Computed values

At the a learned potential, on a structure that the potential relaxed and DFT didn't level, ScFeRuAl (space group F-43m) shows a mean atomic volume of the structure optimised with a machine-learned potential and not with DFT of 14.50 Å³ per atom, a ΔE_f with both energy and relaxation from an ML potential instead of DFT of -0.354 eV per atom and a ML-potential decomposition energy (negative if stable, structure relaxed by the potential and not by DFT) of 147 meV/atom.

According to a learned potential, on a structure that the potential relaxed and DFT didn't, BeB₂C (space group C2) has a mean atomic volume of the structure optimised with a machine-learned potential and not with DFT of 7.67 Å³ per atom, a ΔE_f with both energy and relaxation from an ML potential instead of DFT of 0.097 eV per atom and a ML-potential decomposition energy (negative if stable, structure relaxed by the potential and not by DFT) of 315 meV/atom.

At the a learned potential, on a structure that the potential relaxed and DFT didn't level, BeB2O4 (space group R-3) shows a mean atomic volume of the structure optimised with a machine-learned potential and not with DFT of 7.02 Å³ per atom, a ΔE_f with both energy and relaxation from an ML potential instead of DFT of -2.868 eV per atom and a ML-potential decomposition energy (negative if stable, structure relaxed by the potential and not by DFT) of -43 meV/atom.

According to a learned potential, on a structure that the potential relaxed and DFT didn't, Ru₃As₂ (space group Pnma) has a mean atomic volume of the structure optimised with a machine-learned potential and not with DFT of 15.18 Å³ per atom, a ΔE_f with both energy and relaxation from an ML potential instead of DFT of -0.030 eV per atom and a ML-potential decomposition energy (negative if stable, structure relaxed by the potential and not by DFT) of 256 meV/atom.

According to a learned potential, on a structure that the potential relaxed and DFT didn't, InAuO₃ (space group C2/m) has a mean atomic volume of the structure optimised with a machine-learned potential and not with DFT of 14.30 Å³ per atom, a ΔE_f with both energy and relaxation from an ML potential instead of DFT of -0.778 eV per atom and a ML-potential decomposition energy (negative if stable, structure relaxed by the potential and not by DFT) of 228 meV/atom.

At the a learned potential, on a structure that the potential relaxed and DFT didn't level, BiPt₂Y₂Sb (space group R-3m) shows a mean atomic volume of the structure optimised with a machine-learned potential and not with DFT of 23.30 Å³ per atom, a ΔE_f with both energy and relaxation from an ML potential instead of DFT of -0.998 eV per atom and a ML-potential decomposition energy (negative if stable, structure relaxed by the potential and not by DFT) of 199 meV/atom.

According to a learned potential, on a structure that the potential relaxed and DFT didn't, ZrRhSbSe₅ (space group C2/m) has a mean atomic volume of the structure optimised with a machine-learned potential and not with DFT of 23.35 Å³ per atom, a ΔE_f with both energy and relaxation from an ML potential instead of DFT of -0.831 eV per atom and a ML-potential decomposition energy (negative if stable, structure relaxed by the potential and not by DFT) of 63 meV/atom.

According to a learned potential, on a structure that the potential relaxed and DFT didn't, AlB₃C₃ (space group P6₃22) has a mean atomic volume of the structure optimised with a machine-learned potential and not with DFT of 8.74 Å³ per atom, a ΔE_f with both energy and relaxation from an ML potential instead of DFT of -0.042 eV per atom and a ML-potential decomposition energy (negative if stable, structure relaxed by the potential and not by DFT) of 107 meV/atom.

At the a learned potential, on a structure that the potential relaxed and DFT didn't level, AuSbTe₃ (space group C2/m) shows a mean atomic volume of the structure optimised with a machine-learned potential and not with DFT of 27.18 Å³ per atom, a ΔE_f with both energy and relaxation from an ML potential instead of DFT of -0.032 eV per atom and a ML-potential decomposition energy (negative if stable, structure relaxed by the potential and not by DFT) of 49 meV/atom.

According to a learned potential, on a structure that the potential relaxed and DFT didn't, Tc₄TaZr₃C₄ (space group Pma2) has a mean atomic volume of the structure optimised with a machine-learned potential and not with DFT of 13.07 Å³ per atom, a ΔE_f with both energy and relaxation from an ML potential instead of DFT of -0.577 eV per atom and a ML-potential decomposition energy (negative if stable, structure relaxed by the potential and not by DFT) of 88 meV/atom.

According to a learned potential, on a structure that the potential relaxed and DFT didn't, Ru5Si6 (space group I-42d) has a mean atomic volume of the structure optimised with a machine-learned potential and not with DFT of 14.38 Å³ per atom, a ΔE_f with both energy and relaxation from an ML potential instead of DFT of -0.314 eV per atom and a ML-potential decomposition energy (negative if stable, structure relaxed by the potential and not by DFT) of 328 meV/atom.

At the a learned potential, on a structure that the potential relaxed and DFT didn't level, ScFeSe₃ (space group Fddd) shows a mean atomic volume of the structure optimised with a machine-learned potential and not with DFT of 22.21 Å³ per atom, a ΔE_f with both energy and relaxation from an ML potential instead of DFT of -1.057 eV per atom and a ML-potential decomposition energy (negative if stable, structure relaxed by the potential and not by DFT) of 110 meV/atom.